First-principles data

formula & space group & system & method & remark & result \\
\hline
VNiSi & F-43m & - & PBE & - & volume 13.7 Å³ per atom \\
Hf$_2$YZr & Pmm2 & - & r2SCAN & - & density of states within about 0.4 eV of the Fermi level 0.885 states/eV per atom \\
Al$_2$Ru & I4/mmm & neutral Ru vacancy, Al-rich environment, 27 atoms per supercell & r2SCAN & doubtful & formation energy 0.96 eV \\
GeO$_4$Si & Cmmm & N-on-O substitution (next to 2 Ge and 1 Si), 1-in-16 replacement & r2SCAN & - & net spin moment of the cell 1 μB; largest spin moment on one atom 0.612 μB \\